Within DFT (r2SCAN), monoclinic Cs2F4IrO2 (C2/m, #12) is found to have an energy above hull of 16 meV/atom, a cohesive energy of 3.97 eV/atom, a density of 5.55 g/cm³ and a formation energy with spin-orbit coupling of -2.020 eV/atom.

Within r²SCAN+rVV10, tetragonal As4Ba4Sn (P42/nmc, #137) is found to have a mean Bader basin volume (Ba) of 30.3 Å³, a mean Bader basin volume (Sn) of 21.4 Å³ and a mean Bader basin volume (As) of 43.1 Å³.

Within DFT (r2SCAN), PbGaNbO5 (C2/c) is found to have an electron mass (at 4° from c) of 0.70 m_e, an electron mass (along b) of 3.0 m_e and an electron mass (at 4° from the normal to the bc plane) of 4.3 m_e.

rhombohedral Al2BaO7Sb2 (R32, #155) was studied in DFT (r2SCAN), where its electron mass (in the ab plane) equals 0.60 m_e and its electron mass (along c) equals 26 m_e.

monoclinic LiMnNaO3 (C2/m, #12) was studied in r²SCAN+U, where its electron effective mass equals 2.00 electron masses.

orthorhombic Br4Cl3Cs3Sr2 (Imm2, #44) was studied in r²SCAN+rVV10, where its electron mass (along c) equals 0.39 m_e, its electron mass (along a) equals 0.40 m_e and its electron mass (along b) equals 0.45 m_e.

hexagonal AuPbPr (P63/mmc, #194) was studied in DFT (r2SCAN), where its reflectance (450 nm) equals 46 %, its reflectance (550 nm) equals 47 %, its reflectance (633 nm) equals 53 % and its reflectance (650 nm) equals 55 %.

Within DFT (r2SCAN), monoclinic Cr2V3W6 (C2/m, #12) is found to have a sizes of spin moments (with spin-orbit coupling, Cr) of 1.95 μB.

La2RuIr3Sb4 (P-4m2) was studied in DFT (r2SCAN), where its states at Fermi level with spin-orbit coupling equals 0.52 per eV per atom.

tetragonal Fr2I5Sb (I4mm, #107) was studied in r²SCAN+rVV10, where its electrons per atom (filled shells, Sb 5s) equals 1.9, its band centre from the valence band top (filled shells, Sb 5s) equals -8.25 eV, its electrons per atom (filled shells, Sb 5p) equals 2.5, its electrons per atom (filled shells, I 5p) equals 5.4 and its band centre from the valence band top (filled shells, I 5p) equals -1.38 eV.

Within r²SCAN+rVV10, monoclinic AsBiTe4Tl2 (P2/m, #10) is found to have an electron mass (along b) of 0.10 m_e, an electron mass (at 17° from [101]) of 0.13 m_e and an electron mass (at 12° from [10−1]) of 0.20 m_e.

rhombohedral Al8InSr5 (R-3m, #166) was studied in DFT (r2SCAN), where its unscreened plasma energy of free electrons equals 3.03 eV, its least unscreened plasma energy over polarisations equals 1.95 eV, its lowest plasmon equals 11.91 eV, its sunlight absorbed by an opaque piece equals 41 %, its daylight through a 10 nm film equals 20 % and its width of hyperbolic range equals 0.00 eV.

monoclinic C10H8Br2CdCl2N2 (P21/c, #14) was studied in r²SCAN+rVV10, where its hole mass (along a) equals 0.41 m_e.

Within r²SCAN+rVV10, monoclinic As3BiLa6Te2 (C2/m, #12) is found to have a states at the Fermi level per eV per atom of its element (Te 5s) of 0.002 and a states at the Fermi level per eV per atom of its element (Te 5p) of 0.067.

Within DFT (r2SCAN), monoclinic Rh2S6Tl2U (C2/m, #12) is found to have a formation energy of -0.90 eV per atom.

tetragonal Ag4AlMg5 (P4/mmm, #123) was studied in DFT (r2SCAN), where its resistivity times mean free path along worst axis equals 12.1 ×10⁻¹⁶ Ω m².